Simulation summary

Formula; Symmetry; Case; Functional; Remark; a_iso(⁹¹Zr) [MHz]
monoclinic zirconia; P21/c, No. 14; chlorine–fluorine defect pair (Cl_O–F_O), charge -1, spin 1/2, on the O site with 3 Zr at a mean 2.09 Å and the O site with 3 Zr at a mean 2.09 Å, about C1 symmetry, nucleus: Zr with 5 O at 2.11 to 2.27 Å, 1 F at 2.35 Å and 1 Cl at 2.41 Å, 4.52 Å from the atom with the most spin; PBEsol on HSE06 geometries; "hardly checked against measurements for such a metal; this charge is never the stable one; much of the isotropic part may be the PAW potential's error; the isotropic part is numerically unsure by about 3 MHz; the orbital term is left out, and may be large; the isotropic part lacks core polarization"; -7.71